Computed values

ZnO, Pd on the Zn site (Pd_Zn), charge +2, spin 1, about C3v symmetry, nucleus: O with 1 Pd at 2.01 Å and 3 Zn at 2.05 Å, 2.01 Å from the atom with the most spin | r²SCAN on HSE06 geometries (remark: in a test radical the isotropic part was over 25% off the all-electron value) | isotropic part of the ¹⁷O hyperfine tensor -2.98 MHz | electron–nuclear dipolar coupling constant T for ¹⁷O (A∥ = A_iso + 2T) 2.32 MHz
m-HfO2, Rh on the Hf site (Rh_Hf), charge -2, spin 1/2, about C1 symmetry, nucleus: O with 3 Hf at 2.08 to 2.14 Å, 2.54 Å from the atom with the most spin | HSE06 | isotropic part of the ¹⁷O hyperfine tensor -37.6 MHz | electron–nuclear dipolar coupling constant T for ¹⁷O (A∥ = A_iso + 2T) -4.74 MHz | local spin population from Voronoi analysis 0.038 electrons | s-orbital spin population in the atom's PAW sphere 0.004 electrons | net p-electron spin within the atom's projector augmented-wave sphere 0.021 electrons
rutile SnO2 in P42/mnm, Os on Sn's site, charge +3, spin 1/2, about D2h symmetry, nucleus: O with 1 Os at 1.85 Å and 2 Sn at 2.26 to 2.27 Å, 1.85 Å from the atom with the most spin, mean of 2 alike | r²SCAN on HSE06 geometries (remark: in a test radical the isotropic part was over 25% off the all-electron value) | isotropic part of the ¹⁷O hyperfine tensor 1.30 MHz | electron–nuclear dipolar coupling constant T for ¹⁷O (A∥ = A_iso + 2T) 1.90 MHz
monoclinic ZrO2, defect pair of an O interstitial and Nb on the Zr site (O_i–Nb_Zr), charge -2, spin 1/2, about C1 symmetry, nucleus: O with 1 Nb at 2.04 Å, 3 Zr at 2.14 to 2.85 Å and 1 O at 2.32 Å, 2.04 Å from the atom with the most spin | HSE06 | isotropic part of the ¹⁷O hyperfine tensor 0.90 MHz | electron–nuclear dipolar coupling constant T for ¹⁷O (A∥ = A_iso + 2T) -4.13 MHz | ¹⁷O NQCC -2.01 MHz | asymmetry parameter η 0.41 | local spin population from Voronoi analysis 0.024 electrons | net p-electron spin within the atom's projector augmented-wave sphere 0.006 electrons
sapphire (Al2O3), Li on the Al site (Li_Al), charge -1, spin 1/2, about C1 symmetry, nucleus: O with 3 Al at 1.79 to 1.90 Å and 1 Li at 1.90 Å, 2.95 Å from the atom with the most spin | PBEsol on HSE06 geometries | isotropic part of the ¹⁷O hyperfine tensor -2.55 MHz | electron–nuclear dipolar coupling constant T for ¹⁷O (A∥ = A_iso + 2T) -7.42 MHz | ¹⁷O NQCC 2.57 MHz | local spin population from Voronoi analysis 0.045 electrons
beta-Ga2O3 in C2/m, Ca on Ga's site next to Sn on Ga's site, charge +1, spin 1/2, on the Ga site with 6 O at a mean 2.00 Å and the Ga site with 6 O at a mean 2.00 Å, about C1 symmetry, nucleus: O with 3 Ga at 1.84 to 1.97 Å, 2.78 Å from the atom with the most spin | r²SCAN on HSE06 geometries (remark: in a test radical the isotropic part was over 25% off the all-electron value) | isotropic part of the ¹⁷O hyperfine tensor -20.8 MHz | electron–nuclear dipolar coupling constant T for ¹⁷O (A∥ = A_iso + 2T) -18.2 MHz
bixbyite In2O3 in Ia-3, vanadium on the In site, charge +1, spin 1/2, on the In site with 6 O at a mean 2.19 Å, about C2 symmetry, nucleus: O with 1 V at 1.88 Å and 3 In at 2.26 to 2.38 Å, 1.88 Å from the atom with the most spin, mean of 2 alike | r²SCAN on HSE06 geometries (remark: in a test radical the isotropic part was over 25% off the all-electron value) | isotropic part of the ¹⁷O hyperfine tensor 6.19 MHz | electron–nuclear dipolar coupling constant T for ¹⁷O (A∥ = A_iso + 2T) -2.62 MHz
C-type Y2O3, defect pair of H at an interstitial site and H at an interstitial site (H_i–H_i), charge +1, spin 1/2, about C1 symmetry, nucleus: O with 4 Y at 2.26 to 2.33 Å and 1 H at 2.33 Å, 2.33 Å from the atom with the most spin | DD-PBE0 on HSE06 geometries (remark: this charge is never the stable one) | isotropic part of the ¹⁷O hyperfine tensor -25.4 MHz | electron–nuclear dipolar coupling constant T for ¹⁷O (A∥ = A_iso + 2T) -16.4 MHz | ¹⁷O NQCC -1.45 MHz | local spin population from Voronoi analysis 0.095 electrons